Calculations on orthorhombic NiCuAu2 in No. 65 with r2SCAN yield a DOS at EF with SOC of 0.33 per eV per atom. Calculations on Y2IrCuC in P4/mmm with r2SCAN yield a DOS at EF with SOC of 0.30 per eV per atom and a binding energy per atom relative to free atoms (SOC included) of 5.74 eV atom⁻¹. With r2SCAN, we obtain for Ta2NbRu3 in P4/mmm a DOS at EF with SOC of 0.56 per eV per atom and a binding energy per atom relative to free atoms (SOC included) of 6.97 eV atom⁻¹. With r2SCAN, we obtain for orthorhombic La5IrIn2 in No. 55 a DOS at EF with SOC of 0.93 per eV per atom. With r2SCAN, we obtain for monoclinic La2AuAl in No. 11 a DOS at EF with SOC of 0.68 per eV per atom. With r2SCAN, we obtain for hexagonal La2NiPtP2 in No. 187 a DOS at EF with SOC of 0.34 per eV per atom and a binding energy per atom relative to free atoms (SOC included) of 5.42 eV atom⁻¹. Calculations on tetragonal HfTi5Zn4 in No. 123 with r2SCAN yield a DOS at EF with SOC of 0.59 per eV per atom and a binding energy per atom relative to free atoms (SOC included) of 3.69 eV atom⁻¹. Calculations on tetragonal Ni5GaSb in No. 123 with r2SCAN yield a DOS at EF with SOC of 0.35 per eV per atom.